Computed values

Calculations on CuLi2O3 (space group C2/m) with r2SCAN yield a magnetic moment of 0.00 μB per atom.

With r2SCAN, we obtain for MnMgB4 (space group Pbam) a magnetic moment of 0.00 μB per atom.